compound; case; method; remark; vertical level above valence band of amorphous In3GaZn2O8 (charge 0 to -1) [eV]; relaxation energy after the vertical transition (charge 0 to -1) [eV]; vertical level above valence band of amorphous In3GaZn2O8 (charge -1 to 0) [eV]; relaxation energy after the vertical transition (charge -1 to 0) [eV]; mass-weighted displacement ΔQ between the charge states (0/-1) [amu^½ Å]
substitutional Ga on an Hf site near the amorphous HfO2/amorphous In3GaZn2O8 interface; z = 1.9 Å into a-HfO2 (z = 0 at interface 1), bonding neighbors: 8 O; HSE06; "one site in one model; a metastable level; this method missed its lab check"; 2.52; 1.67; -0.33; 1.18; 5.3